DFT results

With r2SCAN+rVV10, we obtain for a C atom (in C12H29HfN3; bonded to 3 H and C; one of 6 alike) of the adsorbed product of the step O-Hf(NEt2)3* + H → O-Hf(NEt2)2(NEtCHMe)* + H2 (earlier: Hf(NEt2)4 binds at O-H and loses NEt2 as HNEt2) on OH-terminated α-cristobalite SiO$_2$(101) bearing 4.9 single Si–OH groups per square nanometer (coverage 0.61 × 10¹⁴ cm⁻²) (remark: the product may have lower forms) a length of the C–H bond of 1.09 angstrom, a r(C-C) of 1.52 angstrom and a vertical distance above the highest heavy atom of the adsorbate-free surface of 1.5 angstrom.